With GGA-PBEsol, we obtain for Ca2AgAl7 [P4mm] a density of 3.09 g cm⁻³ and a D(E_F) of 0.23 per eV per atom.